Relaxed structures from a DFT study of Mn on Hf's site at the I2 stacking fault on (0001) in Hf (P63/mmc)

They can include metastable forms and reference structures, such as a clean host or a free molecule. Learned potentials proposed many of the starting structures, and made any amorphous part.

A guest at one site (Hf119Mn, net moment 3.4 μB), relaxed in r2SCAN:
120
Lattice="9.5955 -5.54 0 0 11.08 0 -1.5993 -0.9233 25.3368" pbc="T T T"
Hf 6.398 -3.696 2.48
Hf 1.598 -0.924 2.484
Hf 4.798 -0.923 2.486
Hf 7.995 -0.927 2.486
Hf 0 1.842 2.484
Hf 3.198 1.844 2.48
Hf 6.4 1.844 2.485
Hf 1.602 4.613 2.486
Hf 4.798 4.618 2.486
Hf 7.998 4.616 2.485
Hf 0 7.386 2.48
Hf 3.196 7.384 2.486
Hf 4.795 -2.772 4.998
Hf 7.999 -2.774 5.007
Hf -0.001 -0.003 5.04
Hf 3.194 -0.006 5.008
Hf 6.396 -0.003 5.012
Hf 1.594 2.765 5.008
Hf 4.798 2.768 4.998
Hf 7.994 2.772 5.007
Hf -0.001 5.535 4.998
Hf 3.197 5.537 5.012
Hf 6.4 5.534 5.007
Hf 1.599 8.312 5.007
Hf 6.379 -3.685 7.52
Hf 1.572 -0.909 7.549
Hf 4.788 -0.925 7.544
Hf 8.001 -0.934 7.544
Hf 0 1.812 7.549
Hf 3.218 1.855 7.52
Hf 6.402 1.853 7.544
Hf 1.595 4.606 7.544
Hf 4.808 4.615 7.544
Hf 8.024 4.63 7.549
Hf 0 7.363 7.52
Hf 3.193 7.393 7.544
Hf 4.796 -2.773 10.082
Hf 8.001 -2.786 10.072
Mn -0.001 -0.003 10.104
Hf 3.182 -0.002 10.073
Hf 6.396 -0.003 10.077
Hf 1.591 2.752 10.072
Hf 4.796 2.767 10.082
Hf 8.005 2.78 10.072
Hf -0.001 5.537 10.082
Hf 3.197 5.537 10.077
Hf 6.412 5.539 10.072
Hf 1.589 8.319 10.072
Hf 8.004 -4.624 12.625
Hf 6.414 -1.856 12.633
Hf 1.593 0.917 12.625
Hf 4.783 0.91 12.633
Hf 7.994 0.939 12.633
Hf 3.182 3.684 12.633
Hf 1.602 6.479 12.633
Hf 4.813 6.45 12.633
Hf 0 9.24 12.625
Hf 3.221 -1.861 12.654
Hf 0 3.716 12.655
Hf 6.375 3.678 12.655
Hf 6.406 -3.702 15.168
Hf 1.595 -0.924 15.165
Hf 4.802 -0.929 15.185
Hf 7.994 -0.921 15.185
Hf -0.001 1.839 15.165
Hf 3.186 1.838 15.168
Hf 6.392 1.84 15.185
Hf 1.599 4.619 15.185
Hf 4.791 4.611 15.185
Hf 7.998 4.616 15.165
Hf -0.001 7.395 15.168
Hf 3.201 7.38 15.185
Hf 7.998 -4.62 17.715
Hf 3.197 -1.847 17.72
Hf 6.397 -1.85 17.717
Hf 1.598 0.92 17.715
Hf 4.798 0.922 17.716
Hf 7.998 0.921 17.716
Hf 0.001 3.689 17.719
Hf 3.199 3.691 17.717
Hf 6.4 3.693 17.72
Hf 1.598 6.461 17.716
Hf 4.799 6.462 17.716
Hf 0 9.233 17.715
Hf 6.395 -3.697 20.236
Hf 1.598 -0.926 20.237
Hf 4.796 -0.926 20.238
Hf 7.995 -0.927 20.236
Hf -0.001 1.844 20.237
Hf 3.196 1.843 20.235
Hf 6.395 1.844 20.237
Hf 1.597 4.614 20.238
Hf 4.796 4.613 20.237
Hf 7.995 4.614 20.237
Hf -0.002 7.384 20.236
Hf 3.197 7.384 20.237
Hf 7.996 -4.619 22.768
Hf 3.199 -1.849 22.77
Hf 6.397 -1.849 22.769
Hf 1.6 0.922 22.767
Hf 4.798 0.921 22.769
Hf 7.996 0.921 22.767
Hf 0 3.692 22.77
Hf 3.199 3.691 22.769
Hf 6.398 3.691 22.77
Hf 1.599 6.461 22.769
Hf 4.797 6.462 22.767
Hf 0 9.231 22.768
Hf 6.396 -3.696 25.29
Hf 1.598 -0.926 25.291
Hf 4.797 -0.927 25.292
Hf 7.995 -0.926 25.29
Hf -0.001 1.844 25.291
Hf 3.197 1.844 25.29
Hf 6.396 1.844 25.29
Hf 1.598 4.615 25.292
Hf 4.797 4.613 25.291
Hf 7.995 4.614 25.294
Hf -0.002 7.384 25.29
Hf 3.197 7.384 25.29

A guest at one site (Hf119Mn, net moment 3.8 μB), relaxed in r2SCAN:
120
Lattice="9.5955 -5.54 0 0 11.08 0 -1.5993 -0.9233 25.3368" pbc="T T T"
Hf 6.398 -3.685 2.487
Hf 1.608 -0.911 2.485
Hf 4.791 -0.91 2.485
Hf 7.999 -0.917 2.478
Hf 0.008 1.859 2.485
Hf 3.199 1.854 2.523
Hf 6.391 1.859 2.485
Hf 1.6 4.616 2.485
Hf 4.799 4.616 2.485
Hf 7.995 4.624 2.477
Hf 0.001 7.395 2.487
Hf 3.199 7.397 2.478
Hf 4.798 -2.75 4.999
Hf 8.006 -2.77 4.999
Hf -0.021 -0.004 4.984
Hf 3.197 0.033 5.028
Hf 6.415 -0.004 4.984
Hf 1.62 2.764 5.027
Hf 4.774 2.764 5.028
Hf 7.984 2.77 4.999
Hf 0.01 5.542 4.999
Hf 6.384 5.541 4.999
Hf 3.197 5.57 4.984
Hf 1.597 8.33 4.999
Hf 6.397 -3.685 7.531
Hf 1.575 -0.883 7.525
Hf 4.823 -0.884 7.524
Hf 8.02 -0.929 7.534
Hf 0.016 1.817 7.524
Hf 6.381 1.817 7.524
Hf 1.639 4.63 7.524
Hf 4.758 4.629 7.524
Hf 7.973 4.611 7.533
Hf 0.001 7.394 7.531
Hf 3.199 7.422 7.534
Mn 3.198 1.854 7.557
Hf 3.197 0.017 10.031
Hf 1.607 2.772 10.031
Hf 4.788 2.772 10.031
Hf 8.006 -2.778 10.07
Hf 4.804 -2.746 10.071
Hf -0.027 -0.008 10.078
Hf 6.421 -0.008 10.078
Hf 7.983 2.762 10.07
Hf 0.018 5.545 10.071
Hf 6.377 5.544 10.07
Hf 3.197 5.576 10.078
Hf 1.591 8.334 10.07
Hf 7.99 -4.609 12.64
Hf 3.198 -1.824 12.613
Hf 6.4 -1.843 12.642
Hf 1.603 0.933 12.61
Hf 4.794 0.933 12.61
Hf 8.002 0.931 12.641
Hf 0.013 3.693 12.613
Hf 3.198 3.697 12.61
Hf 6.384 3.694 12.613
Hf 1.597 6.476 12.642
Hf 4.8 6.476 12.641
Hf -0.004 9.236 12.64
Hf 6.396 -3.687 15.187
Hf 1.598 -0.914 15.172
Hf 4.796 -0.914 15.172
Hf 8.001 -0.92 15.179
Hf 0.001 1.853 15.173
Hf 3.197 1.854 15.163
Hf 6.393 1.853 15.173
Hf 1.6 4.622 15.172
Hf 4.794 4.622 15.173
Hf 7.989 4.62 15.178
Hf -0.002 7.394 15.187
Hf 3.197 7.401 15.179
Hf 7.998 -4.609 17.715
Hf 3.199 -1.838 17.712
Hf 6.397 -1.837 17.715
Hf 1.601 0.932 17.711
Hf 4.797 0.932 17.712
Hf 7.995 0.931 17.716
Hf 0.001 3.701 17.712
Hf 3.199 3.7 17.712
Hf 6.397 3.701 17.712
Hf 1.601 6.47 17.715
Hf 4.797 6.47 17.716
Hf 0.001 9.243 17.715
Hf 6.396 -3.686 20.237
Hf 1.598 -0.915 20.235
Hf 4.797 -0.916 20.234
Hf 7.996 -0.917 20.237
Hf 0 1.853 20.235
Hf 3.197 1.854 20.234
Hf 6.395 1.853 20.235
Hf 1.599 4.623 20.234
Hf 4.796 4.623 20.235
Hf 7.995 4.623 20.236
Hf -0.001 7.394 20.237
Hf 3.197 7.394 20.237
Hf 7.998 -4.608 22.768
Hf 3.198 -1.838 22.768
Hf 6.397 -1.838 22.767
Hf 1.6 0.932 22.77
Hf 4.797 0.932 22.768
Hf 7.997 0.931 22.769
Hf 0 3.7 22.768
Hf 3.2 3.7 22.768
Hf 6.399 3.702 22.767
Hf 1.6 6.471 22.767
Hf 4.798 6.471 22.769
Hf 0.001 9.242 22.768
Hf 7.996 -6.456 25.287
Hf 3.199 -3.684 25.289
Hf 6.397 -3.688 25.289
Hf 1.598 -0.913 25.291
Hf 4.796 -0.916 25.287
Hf 7.997 -0.916 25.289
Hf 0.002 1.852 25.291
Hf 3.195 1.852 25.292
Hf 6.395 1.852 25.288
Hf 1.598 4.623 25.287
Hf 4.795 4.624 25.289
Hf -0.002 7.396 25.289

A guest at one site (Hf119Mn, net moment 4 μB), relaxed in r2SCAN:
120
Lattice="9.5955 -5.54 0 0 11.08 0 -1.5993 -0.9233 25.3368" pbc="T T T"
Hf 6.397 -3.684 2.474
Hf 1.586 -0.877 2.474
Hf 4.812 -0.878 2.474
Hf 8.013 -0.922 2.474
Hf 0.028 1.825 2.474
Hf 6.37 1.824 2.474
Mn 3.198 1.856 2.474
Hf 1.639 4.618 2.474
Hf 4.758 4.617 2.474
Hf 7.981 4.617 2.473
Hf 0.002 7.396 2.475
Hf 3.199 7.414 2.474
Hf 8.008 -2.771 4.985
Hf 4.798 -2.746 4.987
Hf -0.017 -0.001 5.001
Hf 3.197 0.032 4.963
Hf 6.411 -0.002 5.001
Hf 1.619 2.766 4.964
Hf 4.776 2.766 4.963
Hf 7.981 2.768 4.985
Hf 0.013 5.541 4.987
Hf 6.38 5.541 4.986
Hf 3.197 5.566 5
Hf 1.597 8.334 4.986
Hf 6.399 -3.683 7.515
Hf 1.607 -0.909 7.519
Hf 4.79 -0.909 7.52
Hf 7.997 -0.915 7.524
Hf 0.007 1.86 7.519
Hf 3.199 1.855 7.478
Hf 6.392 1.86 7.519
Hf 1.601 4.618 7.52
Hf 4.797 4.619 7.519
Hf 7.996 4.624 7.523
Hf 0 7.397 7.515
Hf 3.199 7.395 7.524
Hf 4.799 -2.763 10.065
Hf 7.993 -2.761 10.066
Hf -0.003 0.008 10.068
Hf 3.198 0.01 10.065
Hf 6.399 0.007 10.068
Hf 1.599 2.778 10.064
Hf 4.797 2.778 10.064
Hf 7.997 2.778 10.067
Hf -0.001 5.551 10.065
Hf 3.198 5.551 10.07
Hf 6.397 5.551 10.065
Hf 1.597 8.317 10.065
Hf 7.997 -4.608 12.635
Hf 3.198 -1.836 12.634
Hf 6.397 -1.838 12.635
Hf 1.599 0.933 12.634
Hf 4.798 0.933 12.634
Hf 7.996 0.932 12.635
Hf 0.002 3.702 12.634
Hf 3.199 3.702 12.634
Hf 6.396 3.702 12.633
Hf 1.599 6.472 12.635
Hf 4.798 6.472 12.635
Hf 0.001 9.243 12.635
Hf 6.396 -3.686 15.183
Hf 1.598 -0.916 15.181
Hf 4.796 -0.916 15.18
Hf 7.995 -0.915 15.182
Hf -0.002 1.855 15.181
Hf 3.198 1.855 15.18
Hf 6.396 1.854 15.182
Hf 1.598 4.624 15.18
Hf 4.796 4.625 15.181
Hf 7.995 4.625 15.181
Hf -0.002 7.395 15.183
Hf 3.197 7.395 15.182
Hf 7.997 -4.608 17.721
Hf 3.199 -1.838 17.721
Hf 6.398 -1.836 17.72
Hf 1.6 0.933 17.723
Hf 4.798 0.933 17.721
Hf 7.997 0.932 17.722
Hf 0 3.702 17.721
Hf 3.2 3.702 17.721
Hf 6.398 3.704 17.719
Hf 1.6 6.473 17.72
Hf 4.798 6.472 17.722
Hf 0 9.243 17.721
Hf 6.396 -3.685 20.241
Hf 1.598 -0.912 20.241
Hf 4.797 -0.916 20.239
Hf 7.995 -0.915 20.242
Hf 0.002 1.853 20.242
Hf 3.194 1.853 20.243
Hf 6.396 1.854 20.241
Hf 1.598 4.625 20.238
Hf 4.796 4.625 20.241
Hf 7.995 4.625 20.24
Hf -0.001 7.395 20.242
Hf 3.197 7.395 20.242
Hf 8.004 -4.604 22.772
Hf 3.191 -1.833 22.771
Hf 6.399 -1.839 22.769
Hf 1.599 0.931 22.811
Hf 4.792 0.937 22.772
Hf 7.996 0.933 22.777
Hf 0.001 3.694 22.771
Hf 3.198 3.695 22.772
Hf 6.396 3.701 22.769
Hf 1.6 6.473 22.769
Hf 4.799 6.473 22.777
Hf 0.008 9.247 22.772
Hf 3.2 -3.667 25.289
Hf 6.411 -3.696 25.291
Hf 1.598 -0.892 25.311
Hf 4.811 -0.924 25.274
Hf 0.019 1.843 25.31
Hf 3.177 1.843 25.31
Hf 6.381 1.843 25.291
Hf -1.584 4.618 25.289
Hf 1.598 4.641 25.275
Hf 4.78 4.618 25.29
Hf 7.981 4.616 25.274
Hf -0.003 7.412 25.289

A guest at one site (Hf119Mn, net moment 4.1 μB), relaxed in r2SCAN:
120
Lattice="9.5955 -5.54 0 0 11.08 0 -1.5993 -0.9233 25.3368" pbc="T T T"
Hf 1.574 -0.907 2.446
Hf -0.006 1.829 2.446
Hf 8.01 4.633 2.446
Hf 6.377 -3.68 2.481
Hf 4.778 -0.908 2.467
Hf 7.988 -0.935 2.467
Hf 3.208 1.86 2.482
Hf 6.407 1.859 2.466
Hf 1.595 4.605 2.466
Hf 4.806 4.632 2.467
Hf -0.005 7.375 2.482
Hf 3.177 7.399 2.467
Hf -0.007 0.004 4.943
Hf 4.789 -2.765 4.987
Hf 7.995 -2.77 4.984
Hf 3.184 0 4.983
Hf 6.389 0.005 4.98
Hf 1.585 2.77 4.983
Hf 4.792 2.775 4.987
Hf 7.988 2.781 4.983
Hf -0.008 5.542 4.987
Hf 3.19 5.544 4.98
Hf 6.395 5.541 4.983
Hf 1.591 8.322 4.984
Hf 6.391 -3.688 7.524
Hf 1.591 -0.917 7.521
Hf 4.792 -0.918 7.522
Hf 7.99 -0.918 7.522
Hf -0.006 1.849 7.52
Hf 3.193 1.852 7.524
Hf 6.391 1.852 7.523
Hf 1.593 4.622 7.522
Hf 4.791 4.622 7.522
Hf 7.992 4.623 7.52
Hf -0.006 7.391 7.524
Hf 3.192 7.392 7.522
Hf 4.791 -2.766 10.069
Hf 7.989 -2.766 10.067
Hf -0.008 0.004 10.063
Hf 3.191 0.004 10.067
Hf 6.389 0.004 10.067
Hf 1.591 2.774 10.067
Hf 4.788 2.773 10.069
Hf 7.989 2.774 10.067
Hf -0.008 5.545 10.069
Hf 3.191 5.544 10.067
Hf 6.389 5.544 10.067
Hf 1.591 8.315 10.068
Hf 7.99 -4.613 12.637
Hf 3.193 -1.842 12.638
Hf 6.39 -1.841 12.638
Hf 1.592 0.928 12.636
Hf 4.791 0.928 12.638
Hf 7.989 0.928 12.636
Hf -0.007 3.699 12.639
Hf 3.191 3.698 12.638
Hf 6.39 3.698 12.638
Hf 1.593 6.468 12.638
Hf 4.791 6.468 12.637
Hf -0.007 9.239 12.637
Hf 6.39 -3.69 15.184
Hf 1.591 -0.919 15.185
Hf 4.79 -0.92 15.186
Hf 7.987 -0.918 15.183
Hf -0.009 1.849 15.185
Hf 3.189 1.851 15.184
Hf 6.389 1.851 15.185
Hf 1.592 4.621 15.186
Hf 4.789 4.619 15.185
Hf 7.987 4.621 15.187
Hf -0.009 7.391 15.184
Hf 3.19 7.39 15.183
Hf 7.99 -4.615 17.725
Hf 3.192 -1.841 17.724
Hf 6.391 -1.842 17.723
Hf 1.593 0.929 17.721
Hf 4.792 0.928 17.722
Hf 7.99 0.928 17.72
Hf -0.006 3.698 17.723
Hf 3.192 3.699 17.723
Hf 6.394 3.7 17.725
Hf 1.592 6.469 17.723
Hf 4.791 6.468 17.719
Hf -0.01 9.24 17.724
Hf 6.395 -3.694 20.242
Hf 1.584 -0.923 20.243
Hf 4.79 -0.918 20.248
Hf 7.989 -0.921 20.239
Hf -0.014 1.847 20.243
Hf 3.193 1.851 20.24
Hf 6.389 1.859 20.243
Hf 1.59 4.621 20.248
Hf 4.797 4.618 20.243
Hf -0.008 7.4 20.242
Hf 3.19 7.391 20.239
Hf 7.989 4.621 20.284
Hf 7.99 -4.636 22.792
Hf 6.389 -1.859 22.77
Hf 3.178 -1.831 22.77
Hf 1.608 0.937 22.755
Hf 4.808 0.936 22.771
Hf 7.991 0.911 22.754
Hf -0.004 3.681 22.772
Hf 3.207 3.709 22.77
Hf 6.412 3.711 22.792
Hf 1.577 6.476 22.77
Hf 4.777 6.477 22.755
Hf -0.027 9.25 22.792
Hf 6.378 -3.727 25.282
Hf 1.564 -0.889 25.282
Hf 4.79 -0.92 25.282
Hf 7.988 -0.936 25.282
Hf 0.004 1.811 25.282
Hf 3.206 1.86 25.282
Hf 6.43 1.861 25.282
Hf 1.592 4.622 25.282
Mn 7.989 4.622 25.285
Hf 4.819 4.651 25.282
Hf -0.047 7.399 25.282
Hf 3.176 7.4 25.282
